Computed values

## a-In–Ga–Zn–O with cation ratio In:Ga:Zn = 1:2:1, O atom (bonded to 1 In and 2 Ga; 2.46 Å from the defect) at an O vacancy (charge 0; the missing O was bonded to 2 Ga and 1 Zn; nearest metals Zn at 1.6 Å, Ga at 1.7 Å, Ga at 2.3 Å, Ga at 2.8 Å and Zn at 3.7 Å)
DFT (r2SCAN) results
remark: not checked against measurements; a learned potential made the glass; with the core hole its sign may differ
initial-state ΔBE(O 1s) vs. the O mean in the defect-free film: -0.03 eV
initial-state O 1s core-level shift (CLS) from the same atom's binding energy in the pristine structure: 0.30 eV

## Si(111), with one Cl on each top Si atom, Si atom (in SiH3; bonded to 3 H, and to Si of the surface) of reacted Si2H6 (split into SiH3 (on Si) and ClH3Si (with Cl from the slab, with no bond to the surface)), coverage 0.87 per nm²
r²SCAN ΔSCF on r²SCAN+rVV10 geometries results
remark: its lab check passed, but had no case like this; other products may be lower
Si 2p3/2 BE (vs. E_vac of the adsorbate-free surface, one-point calibration to experiment): 105.17 eV
Si 2p3/2 chemical shift referenced to the substrate's own Si 2p3/2 line: 0.11 eV
Si 2p3/2 CLS in the initial-state approximation, relative to the substrate peak: -0.91 eV
Si 2p3/2 final-state shift vs. the substrate line: 1.02 eV

## a-In–Ga–Zn–O with cation ratio In:Ga:Zn = 3:1:1, In atom (bonded to 5 O at 2.07 to 2.23 Å), quenched, defect-free, sample ID 6
r²SCAN with semicore states results
remark: such values missed their lab check, which had only other elements; a learned potential made the glass
C_Q (e²qQ/h) of ¹¹⁵In: -178 MHz

## cubic ordered Ga0.75Al0.25P (No. 215), Rh incorporated on the Ga sublattice, ordered alloy
DD-RSH-CAM results
remark: a lower state may be missing
zero-phonon energy for electron capture at a centre of charge +1: 1.77 eV
relaxation energy E_rel (electron capture, initial charge +1): 0.26 eV
average phonon energy for electron capture in charge state +1: 28 meV
lower bound on the Huang–Rhys factor S for electron capture in charge state +1: 9.3
classical barrier for nonradiative electron capture in the +1 charge state: 2.16 eV
luminescence peak if a centre of charge +1 captures an electron radiatively: 1.51 eV

## out-diffusion of F toward the Mo/Si-terminated t-MoSi2(110) surface, the most weakly bound atom of an adsorbed layer of 9.3 F atoms/nm² (5 per cell), with the others left on the surface, from its most stable site 2.15 to 4.3 Å deep to that on the surface
BEEF-vdW on rescaled rev-vdW-DF2 geometries results
remark: not checked against measurements; metastable, as a structure with a displaced host atom lies lower; a lower route may have been missed; the saddle leads to a state with another adatom moved; not the effective barrier, as the route passes a lower minimum that would trap the atom
transition-state energy relative to the initial state, excluding zero-point energy: -0.01 eV

## the reaction Ni(CH2CHCH2)(Cp)* → Ni(Cp)* + CH2CHCH2* on Al-terminated Ni2Al3(10-11)
harmonic transition-state theory on r²SCAN+rVV10//rev-vdW-DF2 results
remark: the same calculation in rev-vdW-DF2 missed its lab check on barriers
decadic logarithm of the forward rate coefficient in s⁻¹ at 200 °C: 8.7
decadic logarithm of the forward rate coefficient in s⁻¹ at 300 °C: 9.4
decadic logarithm of the forward rate coefficient in s⁻¹ at 400 °C: 9.9
log10 of the backward rate constant in site⁻¹ s⁻¹ at 300 °C and unit coverages: -21.6
common logarithm of the reaction probability per molecule striking the surface from the gas at 300 °C: 0.0

## cubic BAs (F-43m), K on B's site
DD-RSH-CAM results
remark: not converged with the cell's size; a charge may not be stable
transition level ε(+2/+1) measured from the VBM: 0.03 eV
transition level ε(+2/+1) measured down from the CBM: 1.76 eV

## bare monoclinic ZrO2(001), ordered monolayer of the amine C8H19N (R-NH2 → RNH2*, R = octyl)
rev-vdW-DF2 results
remark: not checked against measurements; the surface may rebuild to a lower form; a small difference, which magnifies errors; at one density or more, includes a rearrangement of the surface
reaction energy per additional molecule as coverage goes from 2.48 to 3.73 nm⁻² (negative if favourable): -1.8 eV

## fluorinated monoclinic HfO2(-111) surface (18.3 F/nm²), surface Hf atom (bonded to 4 F and 4 O; 2.2 Å below the adsorbate-free surface's top heavy atom) beside intact adsorbed BuSH, adsorbate coverage of 0.76 per nm²
PBEsol ΔSCF on r²SCAN+rVV10 geometries results
remark: its lab check passed, but had no case like this; the surface is metastable, as it has a lower form; its calibration, in a metal, may not carry over; a bond of the surface opens; less sure for a transition metal in a compound
Hf 4f7/2 BE (vs. E_vac of the adsorbate-free surface, one-point calibration to experiment): 24.20 eV

## polar o-phase (Pca21) ZrO2 (100) film with 6 layers of metal ions and vacuum on both sides, zinc substituted for zirconium in the second cation layer, 1 Zn and 1 oxygen vacancy per 51 Å² (1×2) cell, bare surfaces, polar axis along c
LDA on r²SCAN+rVV10 geometries results
remark: not checked against measurements
dissolution energy of wurtzite ZnO in the host, releasing monoclinic ZrO2: 0.783 eV per Zn
vacuum-level step change ΔΔE_vac (doped minus undoped, dopant side minus opposite side): 0.17 eV

## IrCl3 + Si2H6 → Ir(SiH3)2Cl3 (gas phase, oxidative addition)
PBE0-D3(BJ) on a saddle from the learned potential OrbMol-v2 results
remark: not checked against measurements; DFT didn't confirm this saddle; strong spin-orbit coupling is left out
singlet TS electronic energy with respect to the isolated reactants: -106.6 kJ mol⁻¹

## AlH2F adsorbed on Al-terminated NiAl(100)
rev-vdW-DF2 results
remark: this method missed its lab check
binding energy to the surface (negative if bound): -2.59 eV
formation energy with Al(s), HF(g) and H2(g) as reference states: -3.03 eV